Simulation summary

Task: estimate the DFT (PBE) result for the (100) surface of MgIn3 in I4/mmm (4.6 Å film).
Answer: avg. NN distance r_NN 3.200 Å, film thickness measured between the outermost atomic centers 2.734 Å and shortest interatomic distance d_min 3.195 Å

Q: What does WC give for the TiWNi4(100) surface in C2/m (d_slab = 15.7 Å)?
A: The DOS within ~0.2 eV of E_F is 0.856 states/eV per atom.

Task: estimate the PET-OMAD-S (machine-learned potential) result for In2BAs3 in Cm.
Answer: average volume per atom 22 A^3/atom

Task: estimate the HSE06@PBE result for the MgSnO2(010) surface in P2_1/m (d_slab = 3.6 Å).
Answer: calculated electronic band gap 2.8 eV

Q: What does DFT (PBEsol) give for the neutral V(In) defect (site 1 of 7) in In7GaN8 in P3m1 (48-atom supercell, referenced to the pure elements)?
A: The defect formation enthalpy ΔH_f is 6.4 eV.

Q: What does PW91 give for the rutile titanium(IV) oxide(110) surface (d_slab = 12.9 Å)?
A: The E_vac − E_CBM is 5.1 eV.
In the lab, TiO2 (rutile, P42/mnm) shows an electron affinity of 3.9 eV (approximate).

Q: What does DFT (PBEsol) give for the neutral V(Nb) defect (site 2 of 2) in TiNb2MoN4 in Pmm2 (32-site supercell)?
A: The DOS within ~0.4 eV of E_F is 0.277 states/eV per atom.

Task: estimate the DFT (PBEsol) result for the (101) surface of Ca4SiGe in P4/mmm (8.2 Å film).
Answer: surface energy per unit area 0.5 J/m²

Q: What does DFT (PBEsol) give for the InAlO3(11-20) surface in R3c (d_slab = 5.2 Å)?
A: The surface energy per unit area is 1.3 J/m².

Task: estimate the DFT (PBEsol) result for the wurtzite indium mononitride(10-10) surface (d_slab = 6.1 Å).
Answer: avg. NN distance r_NN 2.063 Å, film thickness measured between the outermost atomic centers 4.123 Å and shortest interatomic distance d_min 2.040 Å

Q: What does r2SCAN meta-GGA give for the (111) surface of Mo in Im-3m (6.3 Å film)?
A: The DOS within ~0.2 eV of E_F is 0.997 states/eV per atom.

Q: What does DFT (PBE) give for a film, in (001) orientation, of Ag2CuAl2 (approximately 9 Å in thickness, {110}-oriented in the parent tetragonal frame, platinum in place of the outermost silver)?
A: The avg. NN distance r_NN is 2.511 Å, the z_max − z_min of the atomic positions is 7.197 Å and the separation between a replacement atom and the closest atom in the rest of the thin film is 2.388 Å.

Q: What does MACE-MPA-0 (machine-learned potential) give for GeHf3O8 in P-4m2?
A: The average volume per atom is 28 A^3/atom.

Task: estimate the DFT-LDA result for the MgZnTe2(110) surface in Pmc2_1 (d_slab = 3.9 Å).
Answer: E_vac − E_CBM 3.4 eV

Q: What does DFT (PBEsol) give for the Au(Zn) defect in ZnTlGaO4 in R3m (1 of 4 replaced)?
A: The calculated energy of the lowest unoccupied state relative to the highest occupied state is 0.000 eV.

Task: estimate the DFT (PBE) result for a neutral Se-on-Te antisite in CdZn3SeSTe2 in Cm (32-atom cell, from the pure elements).
Answer: defect formation enthalpy ΔH_f -0.5 eV

Q: What does PET-OMat-S (machine-learned potential) give for the Ti5Te4(001) surface in I4/m (d_slab = 3.7 Å)?
A: The surface energy per unit area is 0.9 J/m².

Task: estimate the DFT (PBEsol) result for Hf3Si3N8 in R3.
Answer: electron effective mass m* 0.97 m_e

Q: What does vdW-DF2 give for NaMnSb in P4/nmm?
A: The maximum spin magnetic moment on a single atom is 3.834 Bohr magnetons.
Measurements on it find an ordered moment of 4.08 μB (PbFCl type, for Mn, extrapolated to 0 K).

Task: estimate the r2SCAN meta-GGA result for Sc2AlGaO6 in R3 (remark: doubtful: it includes the strain energy of another functional's geometry).
Answer: excess enthalpy over a mechanical mixture of R3c ScAlO3 and R3c ScGaO3 3.878 meV/atom

Task: estimate the PBE+D3 result for the (111) surface of antifluorite K2Se in Fm-3m (12.9 Å film).
Answer: calculated electronic band gap 2.1 eV

Q: What does PET-OMat-S (machine-learned potential) give for the orthorhombic NaO4Cl(001) surface (d_slab = 3.6 Å)?
A: The surface energy per unit area is 0.1 J/m².

Task: estimate the HSE06@PBE result for the GaAl2As3(100) surface in I-4m2 (d_slab = 6.1 Å).
Answer: calculated electronic band gap 1.0 eV

Q: What does DFT (PBEsol) give for the neutral Nb(W) defect in TaNbW2 in P2/m (32-site supercell)?
A: The DOS within ~0.4 eV of E_F is 0.694 states/eV per atom.